- hydroxylated monoclinic HfO₂(-111) surface (2.3 terminal OH/nm², 2.3 bridging OH/nm²), surface Hf atom (bonded to 6 O, and to O of the adsorbate; 1.6 Å below the adsorbate-free surface's top heavy atom; one of 2 alike) beside the adsorbed product of the step O-H* + VO(OiPr)3 → O-VO(OiPr)2* + iPrOH, at a coverage of 0.76/nm²: HSE06 ΔSCF on r2SCAN+rVV10 geometries (remark: its lab check passed, but had no case like this; its calibration, in a metal, may not carry over; the product may have lower forms; less sure for a transition metal in a compound) binding energy E_b of the hafnium 4f7/2 level with respect to the vacuum level of the surface without adsorbates (calibrated to one measured line) 21.46 eV